Simulation summary

## Pt(100)/PbBi₂S₄(001)
r2SCAN+rVV10 with HSE06 band edges results
remark: this method failed a lab check: a barrier's change between two metals on one substrate
electron barrier: 0.0350 eV
hole barrier: 1.25 eV

## tetragonal BaCdSbF in P4/nmm
r2SCAN+rVV10 results
density: 6.36 g/cm³
energy above competing phases: -37 meV/atom
cohesive energy: 3.86 eV/atom

## P42/mnm IrO2(100) on I-42d CuGaS2(110)
r2SCAN+rVV10 results
shortest distance across: 1.84 Å
interface dipole: 0.894 eV

## Co(0001) on La2O3(0001) (A-type sesquioxide structure)
r2SCAN+rVV10 results
spacing: 1.80 Å

## bilayer PbO
r2SCAN+rVV10 results
remark: this method failed a lab check: normal stiffness
normal stiffness: 44.7 GPa/nm

## CuInTe₂(103)/Si(100) stack, coincidence cell 2
r2SCAN+rVV10 results
shortest distance across: 2.51 Å
interface dipole: 0.160 eV

## P-3m1 Ta2C(0001) on P21/c La2SiO5(010)
r2SCAN+rVV10 results
remark: this method failed a lab check: work of separation
work of separation: 1.35 J/m²

## β-Al1.25Ga0.75O3/β-Al0.25Ga1.75O3 on β-Al0.25Ga1.75O3(−201)
a dielectric-dependent hybrid with spin–orbit coupling results
electron barrier from the first layer into the second: -0.874 eV
calculated first layer's gap: 6.44 eV
calculated second layer's gap: 5.31 eV

## ZrSe₃/MoSe₂ vdW heterojunction
r2SCAN+rVV10 with HSE06 band edges results
electron barrier from the lower sheet into the upper: -0.770 eV

## Pb(001)/zircon-structured HfSiO₄(100) interface
r2SCAN+rVV10 results
spacing: 2.53 Å

## BaAg₅(101̄0)/TiN(100) stack
r2SCAN+rVV10 results
work of separation: 1.14 J/m²
shortest distance across: 2.40 Å
contact potential: 1.35 eV

## SrMg(110)/AlWO₄(201̄)
r2SCAN+rVV10 with HSE06 band edges results
remark: this method failed a lab check: a barrier's change between two metals on one substrate
electron barrier: 0.327 eV
hole barrier: 2.00 eV

## Mg₀.₈₁₂₅Zn₀.₁₈₇₅Se/Cd₀.₅Zn₀.₅Se interface grown on InP(001)
HSE06 with spin–orbit coupling results
electron barrier from the first layer into the second: -0.793 eV
hole barrier from the first layer into the second: -0.675 eV
calculated first layer's gap: 3.22 eV
calculated second layer's gap: 1.75 eV

## rhombohedral Sr₂MgNi₁₆ in R3m
DFT (r2SCAN) results
shear modulus: 71 GPa
Young's modulus: 180 GPa

## MgI₂(0001)/ferroelectric orthorhombic ZrO₂(100) stack
r2SCAN+rVV10 results
work of separation: 0.267 J/m²
shortest distance across: 3.34 Å
interface dipole: -0.415 eV

## Co₂FeGa(111)/hexagonal BN(0001) stack
r2SCAN+rVV10 results
shortest distance across: 2.15 Å
interface dipole: 1.09 eV